When CeCl8Pb2 (space group C2/m) is calculated with r2SCAN + SOC, the hole-band spin splitting is 0.00 meV, the valence-band spin-splitting coefficient α is 0.00 eV Å, the energy separation of the spin-split conduction bands is 0.00 meV and the CB spin-splitting coefficient α is 0.00 eV Å. We ran r²SCAN on LaPd9Y2 (space group P4/mmm) and found that its Im ε_inter at ħω = 3 eV is 21 and its Im ε_inter at ħω = 5 eV is 11. When Cl6Hg3Te2U (space group P2_1/c) is calculated with r2SCAN+rVV10, the E_form is -1.26 eV/atom. When UPtSn (space group P-62m) is calculated with r²SCAN, the magnitude of the spin contribution to the uranium magnetic moment in the presence of SOC is 2.33 μB. When La2MgInN (space group P4/mmm) is calculated with r²SCAN, the compression modulus is 71 GPa. When AgPd12Y3 (space group P4/mmm) is calculated with r²SCAN, the compression modulus is 141 GPa. We ran r2SCAN+U+rVV10 on Cl6Cs2Cu2Mn (space group C2/m) and found that its shortest Cu–Cl distance is 2.22 Å, its shortest Mn–Cl distance is 2.53 Å and its shortest Cs–Cu distance is 3.50 Å. When Ir2Mg3PtY3 (space group P-62m) is calculated with r²SCAN, the ρλ along the worst axis is 29.8 ×10⁻¹⁶ Ω m². We ran r2SCAN+U on F8MoPb2Rb (space group P2/m) and found that its average electron effective mass is 0.87 mₑ. When C10H8N14O10 (space group P-1) is calculated with r2SCAN+rVV10, the mean Bader effective charge QB of C is 1.13 e, the mean Bader effective charge QB of H is 0.39 e, the mean Bader effective charge QB of O is -0.66 e and the mean Bader effective charge QB of N is -0.56 e. We ran r²SCAN on MgZrCu2 (space group Fm-3m) and found that its compression modulus is 110 GPa. We ran r2SCAN+U shifted to the HSE06 gap on Rb3CaNi2F9 (space group P-3m1) and found that its direct absorption onset at α = 1 μm⁻¹ is 6.82 eV, its calculated absorption edge offset above Eg is 0.33 eV, its direct absorption onset at α = 10 μm⁻¹ is 6.87 eV, its α at 589 nm (direct transitions only) is 0.00 per μm and its photovoltaic efficiency limit of a 0.5 μm film from direct optical transitions is 0.0 %.